{"compound": "ZnScGaSe2STe", "space_group": "P1", "method": "MACE-MPA-0+D3(BJ) (machine-learned potential)", "polycrystalline shear modulus in the Voigt-Reuss-Hill approximation [GPa]": 13.69, "Hill-averaged Young's modulus [GPa]": 36.35, "highest Gamma-point phonon wavenumber of the calculated cell [1/cm]": 335.7, "E_mix (ref. ZnScGaSe3Te and ZnScGaS3Te, both P1) [meV/atom]": -1.735, "VRH Poisson's ratio": 0.328, "longitudinal sound velocity vl (polycrystalline) [km/s]": 3.441}
{"compound": "Ag2HgSnSe4 (silver mercury tin selenide)", "space_group": "I-42m", "method": "SevenNet-l3i5 (machine-learned potential)", "polycrystalline shear modulus in the Voigt-Reuss-Hill approximation [GPa]": 11.35, "Hill-averaged Young's modulus [GPa]": 31.27, "elastic modulus C11 [GPa]": 51.41, "elastic modulus C12 [GPa]": 38.66, "elastic modulus C13 [GPa]": 37.29, "elastic modulus C33 [GPa]": 52.04}
{"compound": "HfTiZn2 intermetallic", "space_group": "P4mm", "method": "PET-MAD-S 1.6 (machine-learned potential)", "polycrystalline shear modulus in the Voigt-Reuss-Hill approximation [GPa]": 52.22, "Hill-averaged Young's modulus [GPa]": 132.5, "elastic modulus C11 [GPa]": 154.2, "elastic modulus C12 [GPa]": 51.23, "elastic modulus C13 [GPa]": 77.32, "elastic modulus C33 [GPa]": 138.8}
{"compound": "Cs2RbKF4 (cesium rubidium potassium fluoride)", "space_group": "P2/m", "method": "PBEsol", "polycrystalline shear modulus in the Voigt-Reuss-Hill approximation [GPa]": 12.99, "Hill-averaged Young's modulus [GPa]": 33.66, "VRH Poisson's ratio": 0.295, "longitudinal sound velocity vl (polycrystalline) [km/s]": 3.281, "S-wave velocity of the polycrystalline material [km/s]": 1.768}
{"compound": "Cs2Mg3Zr2S8 (cesium magnesium zirconium sulfide)", "space_group": "P-1", "method": "PBEsol", "polycrystalline shear modulus in the Voigt-Reuss-Hill approximation [GPa]": 13.63, "Hill-averaged Young's modulus [GPa]": 34.47, "VRH Poisson's ratio": 0.264, "longitudinal sound velocity vl (polycrystalline) [km/s]": 3.651, "S-wave velocity of the polycrystalline material [km/s]": 2.067}
{"compound": "SnGe2C", "space_group": "R3m", "method": "PET-OMat-S (machine-learned potential)", "polycrystalline shear modulus in the Voigt-Reuss-Hill approximation [GPa]": 47.84, "Hill-averaged Young's modulus [GPa]": 118.9, "elastic modulus C11 [GPa]": 152.0, "elastic modulus C12 [GPa]": 45.73, "elastic modulus C13 [GPa]": 30.82, "elastic modulus C33 [GPa]": 175.1}
{"compound": "KNa2SbSe3S", "space_group": "Cm", "method": "PET-MAD-S 1.6 (machine-learned potential)", "polycrystalline shear modulus in the Voigt-Reuss-Hill approximation [GPa]": 11.07, "Hill-averaged Young's modulus [GPa]": 26.62, "VRH Poisson's ratio": 0.203, "longitudinal sound velocity vl (polycrystalline) [km/s]": 2.898, "S-wave velocity of the polycrystalline material [km/s]": 1.770, "Debye temperature from elastic constants [K]": 191.7}
{"compound": "SnPbSi2Se6", "space_group": "P312", "method": "rVV10", "polycrystalline shear modulus in the Voigt-Reuss-Hill approximation [GPa]": 8.91, "Hill-averaged Young's modulus [GPa]": 23.91, "elastic modulus C11 [GPa]": 70.46, "elastic modulus C12 [GPa]": 27.00, "elastic modulus C13 [GPa]": 7.34, "elastic modulus C33 [GPa]": 30.13}
{"compound": "In4GaSb5", "space_group": "R3m", "method": "PET-MAD-S 1.6 (machine-learned potential)", "polycrystalline shear modulus in the Voigt-Reuss-Hill approximation [GPa]": 22.46, "Hill-averaged Young's modulus [GPa]": 57.62, "elastic modulus C11 [GPa]": 77.95, "elastic modulus C12 [GPa]": 28.53, "elastic modulus C13 [GPa]": 25.01, "elastic modulus C33 [GPa]": 85.20}
{"compound": "NbAuAl intermetallic", "space_group": "P63/mmc", "method": "MACE-MPA-0 (machine-learned potential)", "polycrystalline shear modulus in the Voigt-Reuss-Hill approximation [GPa]": 53.58, "Hill-averaged Young's modulus [GPa]": 143.5, "elastic modulus C11 [GPa]": 214.4, "elastic modulus C12 [GPa]": 121.7, "elastic modulus C13 [GPa]": 114.2, "elastic modulus C33 [GPa]": 210.6}
{"compound": "BAl3PSb3", "space_group": "R3m", "method": "PET-MAD-S 1.6 (machine-learned potential)", "polycrystalline shear modulus in the Voigt-Reuss-Hill approximation [GPa]": 18.91, "Hill-averaged Young's modulus [GPa]": 51.24, "elastic modulus C11 [GPa]": 70.50, "elastic modulus C12 [GPa]": 55.04, "elastic modulus C13 [GPa]": 36.77, "elastic modulus C33 [GPa]": 141.1}
{"compound": "Cd4MgZnSe5Te", "space_group": "Cm", "method": "PET-OMat-S (machine-learned potential)", "polycrystalline shear modulus in the Voigt-Reuss-Hill approximation [GPa]": 16.00, "Hill-averaged Young's modulus [GPa]": 42.77, "highest Gamma-point phonon wavenumber of the calculated cell [1/cm]": 279.6, "E_mix (ref. Cd4Zn2Se5Te and Cd4Mg2Se5Te, both Cm) [meV/atom]": 8.876, "VRH Poisson's ratio": 0.337, "longitudinal sound velocity vl (polycrystalline) [km/s]": 3.607}
{"compound": "AuSiAs", "space_group": "R3m", "method": "PET-OMat-S (machine-learned potential)", "polycrystalline shear modulus in the Voigt-Reuss-Hill approximation [GPa]": 26.66, "Hill-averaged Young's modulus [GPa]": 69.42, "elastic modulus C11 [GPa]": 83.69, "elastic modulus C12 [GPa]": 20.51, "elastic modulus C13 [GPa]": 32.13, "elastic modulus C33 [GPa]": 260.4}
{"compound": "Ag2TaAsO6", "space_group": "P-1", "method": "PBEsol", "polycrystalline shear modulus in the Voigt-Reuss-Hill approximation [GPa]": 21.90, "Hill-averaged Young's modulus [GPa]": 59.08, "VRH Poisson's ratio": 0.349, "longitudinal sound velocity vl (polycrystalline) [km/s]": 3.792, "S-wave velocity of the polycrystalline material [km/s]": 1.827}
{"compound": "Ti2WAl intermetallic", "space_group": "P4/mmm", "method": "PET-OMAD-S (machine-learned potential)", "polycrystalline shear modulus in the Voigt-Reuss-Hill approximation [GPa]": 58.98, "Hill-averaged Young's modulus [GPa]": 154.9, "elastic modulus C11 [GPa]": 199.6, "elastic modulus C12 [GPa]": 127.9, "elastic modulus C13 [GPa]": 99.34, "elastic modulus C33 [GPa]": 194.6}
{"compound": "Pt3Pd2Cu intermetallic", "space_group": "P-3m1", "method": "EAM (force field)", "polycrystalline shear modulus in the Voigt-Reuss-Hill approximation [GPa]": 61.94, "Hill-averaged Young's modulus [GPa]": 171.2, "elastic modulus C11 [GPa]": 362.7, "elastic modulus C12 [GPa]": 212.5, "elastic modulus C13 [GPa]": 181.2, "elastic modulus C33 [GPa]": 310.8}
{"compound": "AgGaGeS4", "space_group": "I-4", "method": "PET-OMAD-S (machine-learned potential)", "polycrystalline shear modulus in the Voigt-Reuss-Hill approximation [GPa]": 20.16, "Hill-averaged Young's modulus [GPa]": 51.61, "elastic modulus C11 [GPa]": 55.58, "elastic modulus C12 [GPa]": 22.30, "elastic modulus C13 [GPa]": 35.11, "elastic modulus C33 [GPa]": 61.06}
{"compound": "PtTe2 (platinum telluride)", "space_group": "Pa-3", "method": "PET-OMAD-S (machine-learned potential)", "polycrystalline shear modulus in the Voigt-Reuss-Hill approximation [GPa]": 17.60, "Hill-averaged Young's modulus [GPa]": 49.79, "elastic modulus C11 [GPa]": 116.5, "elastic modulus C12 [GPa]": 87.82, "elastic modulus C44 [GPa]": 20.17, "VRH Poisson's ratio": 0.415}
{"compound": "Al8P4As3Sb", "space_group": "P3m1", "method": "PBEsol", "polycrystalline shear modulus in the Voigt-Reuss-Hill approximation [GPa]": 38.96, "Hill-averaged Young's modulus [GPa]": 99.72, "elastic modulus C11 [GPa]": 133.4, "elastic modulus C12 [GPa]": 52.17, "elastic modulus C13 [GPa]": 38.82}
{"compound": "Ta2NbC2 (tantalum niobium carbide)", "space_group": "C2/c", "method": "PET-OMat-S (machine-learned potential)", "polycrystalline shear modulus in the Voigt-Reuss-Hill approximation [GPa]": 125.7, "Hill-averaged Young's modulus [GPa]": 319.2, "VRH Poisson's ratio": 0.269, "longitudinal sound velocity vl (polycrystalline) [km/s]": 5.749, "S-wave velocity of the polycrystalline material [km/s]": 3.231, "Debye temperature from elastic constants [K]": 452.9}
{"compound": "CdHgZn5S7 (cadmium mercury zinc sulfide)", "space_group": "R3m", "method": "MACE-MPA-0+D3(BJ) (machine-learned potential)", "polycrystalline shear modulus in the Voigt-Reuss-Hill approximation [GPa]": 24.01, "Hill-averaged Young's modulus [GPa]": 64.75, "elastic modulus C11 [GPa]": 109.3, "elastic modulus C12 [GPa]": 51.31, "elastic modulus C13 [GPa]": 47.04, "elastic modulus C33 [GPa]": 132.4}
{"compound": "Ti2Pt2InSb (titanium platinum indium antimonide)", "space_group": "I-42d", "method": "PET-MAD-S 1.6+D3(BJ) (machine-learned potential)", "polycrystalline shear modulus in the Voigt-Reuss-Hill approximation [GPa]": 52.85, "Hill-averaged Young's modulus [GPa]": 140.4, "elastic modulus C11 [GPa]": 196.6, "elastic modulus C12 [GPa]": 107.9, "elastic modulus C13 [GPa]": 105.7, "elastic modulus C33 [GPa]": 193.1}
{"compound": "Ag2Zn2TeO6", "space_group": "C2/m", "method": "MACE-MPA-0+D3(BJ) (machine-learned potential)", "polycrystalline shear modulus in the Voigt-Reuss-Hill approximation [GPa]": 21.13, "Hill-averaged Young's modulus [GPa]": 56.87, "VRH Poisson's ratio": 0.346, "longitudinal sound velocity vl (polycrystalline) [km/s]": 3.847, "S-wave velocity of the polycrystalline material [km/s]": 1.867, "Debye temperature from elastic constants [K]": 258.0}
{"compound": "RuWCN", "space_group": "Pmn21", "method": "PET-OMAD-S (machine-learned potential)", "remark": "doubtful: the cell is unstable against strain in DFT", "polycrystalline shear modulus in the Voigt-Reuss-Hill approximation [GPa]": 94.25, "Hill-averaged Young's modulus [GPa]": 256.3, "VRH Poisson's ratio": 0.359, "longitudinal sound velocity vl (polycrystalline) [km/s]": 5.816, "S-wave velocity of the polycrystalline material [km/s]": 2.724, "Debye temperature from elastic constants [K]": 421.5}
{"compound": "HgGa4As4Se", "space_group": "R3m", "method": "PET-MAD-S 1.6 (machine-learned potential)", "polycrystalline shear modulus in the Voigt-Reuss-Hill approximation [GPa]": 34.42, "Hill-averaged Young's modulus [GPa]": 86.65, "elastic modulus C11 [GPa]": 108.4, "elastic modulus C12 [GPa]": 34.21, "elastic modulus C13 [GPa]": 30.49, "elastic modulus C33 [GPa]": 132.5}
{"compound": "Y2In2SeS5", "space_group": "P1", "method": "SevenNet-0 (machine-learned potential)", "polycrystalline shear modulus in the Voigt-Reuss-Hill approximation [GPa]": 16.87, "Hill-averaged Young's modulus [GPa]": 46.64, "highest Gamma-point phonon wavenumber of the calculated cell [1/cm]": 296.0, "E_mix (ref. YInSe3 and YInS3, both R3c) [meV/atom]": 4.044, "VRH Poisson's ratio": 0.382, "longitudinal sound velocity vl (polycrystalline) [km/s]": 4.540}
{"compound": "CaMgS2O8", "space_group": "P-3m1", "method": "PBEsol", "polycrystalline shear modulus in the Voigt-Reuss-Hill approximation [GPa]": 39.33, "Hill-averaged Young's modulus [GPa]": 101.3, "elastic modulus C11 [GPa]": 164.9, "elastic modulus C12 [GPa]": 74.65, "elastic modulus C13 [GPa]": 41.25}
{"compound": "RbFeTe2 (rubidium iron telluride)", "space_group": "C2/c", "method": "MACE-MPA-0 (machine-learned potential)", "polycrystalline shear modulus in the Voigt-Reuss-Hill approximation [GPa]": 4.79, "Hill-averaged Young's modulus [GPa]": 12.82, "highest Gamma-point phonon wavenumber of the calculated cell [1/cm]": 203.7, "VRH Poisson's ratio": 0.339, "longitudinal sound velocity vl (polycrystalline) [km/s]": 2.046, "S-wave velocity of the polycrystalline material [km/s]": 1.011}
{"compound": "K2GaYO4 (potassium gallium yttrium oxide)", "space_group": "P2/m", "method": "PBEsol", "polycrystalline shear modulus in the Voigt-Reuss-Hill approximation [GPa]": 49.31, "Hill-averaged Young's modulus [GPa]": 126.7, "VRH Poisson's ratio": 0.285, "longitudinal sound velocity vl (polycrystalline) [km/s]": 6.052, "S-wave velocity of the polycrystalline material [km/s]": 3.320}
{"compound": "Hg4ZnSe4Te", "space_group": "Imm2", "method": "Stillinger-Weber (force field)", "polycrystalline shear modulus in the Voigt-Reuss-Hill approximation [GPa]": 19.43, "Hill-averaged Young's modulus [GPa]": 51.89, "VRH Poisson's ratio": 0.336, "longitudinal sound velocity vl (polycrystalline) [km/s]": 3.184, "S-wave velocity of the polycrystalline material [km/s]": 1.583, "Debye temperature from elastic constants [K]": 174.0}
{"compound": "Sc2InN3", "space_group": "Pmmm", "method": "PBEsol", "polycrystalline shear modulus in the Voigt-Reuss-Hill approximation [GPa]": 131.4, "Hill-averaged Young's modulus [GPa]": 323.6, "VRH Poisson's ratio": 0.231, "longitudinal sound velocity vl (polycrystalline) [km/s]": 8.020, "S-wave velocity of the polycrystalline material [km/s]": 4.741}
{"compound": "GaAl3P3Sb", "space_group": "Amm2", "method": "GFN1-xTB (tight binding)", "polycrystalline shear modulus in the Voigt-Reuss-Hill approximation [GPa]": 32.23, "Hill-averaged Young's modulus [GPa]": 83.98, "highest Gamma-point phonon wavenumber of the calculated cell [1/cm]": 410.6, "VRH Poisson's ratio": 0.303, "HV (empirical estimate) [GPa]": 4.867, "longitudinal sound velocity vl (polycrystalline) [km/s]": 5.804}